Ga2Al2AsP3 in Fmm2; DFT-PBE; ρ 3.484 g cm⁻³; ⟨d_NN⟩ 2.395 Å; cell length a 7.871 Å; cell parameter along the b axis 7.871 Å; c-axis lattice parameter 11.12 Å; average distance between P and its 4 nearest neighbours 2.392 Å
rhombohedral NaLiTa2O6 in R3; DFT-PBEsol; ρ 7.148 g cm⁻³; ⟨d_NN⟩ 1.992 Å; cell length a 5.345 Å; c-axis lattice parameter 13.74 Å; average distance between Li and its 6 nearest neighbours 2.226 Å; average distance between Na and its 6 nearest neighbours 2.429 Å